DFT results

Task: estimate the HSE12s result for the (11-20) facet of rhombohedral Hf3ZrN3 in R3m, #160 (4.8 Å film) (remark: doubtful: it includes the strain energy of another functional's geometry).
Answer: surface energy 2.52 J/m2

Q: What does LDA give for the (001) facet of tetragonal VW2 in I4/mmm, #139 (13.9 Å film)?
A: The surface energy is 4.87 J/m2.

Task: estimate the HSE06 result for the (11-20) surface of CoCu3Al6 in P3m1 (8.1 Å film) (remark: doubtful: it includes the strain energy of another functional's geometry).
Answer: surface energy 1.41 J/m2

Q: What does r2SCAN+SOC give for the (10-10) facet of hexagonal LaRuIn in P-62m, #189 (19.3 Å film) (remark: doubtful: it includes the strain energy of another functional's geometry)?
A: The surface energy is 0.98 J/m2.